Computed values

Crystal  Case  Method  Remark  Quadrupole coupling C_Q of ¹¹⁵In [MHz]  Field-gradient asymmetry η
amorphous InZnO_x (In/Zn = 1/2)  In atom (bonded to 6 O; 3.99 Å from the defect) at an O vacancy holding one H (charge -1; as H on metal; the missing O was bonded to 3 In and 1 Zn; nearest metals In at 2.2 Å, In at 2.2 Å, Zn at 2.3 Å, In at 2.3 Å and In at 3.1 Å)  r²SCAN  such values missed their lab check, which had only other elements; a learned potential made the glass; it may ionize in a larger cell; metals trap two of the electrons, and in HSE06 such forms are almost never as stable as charge +1  -172  0.74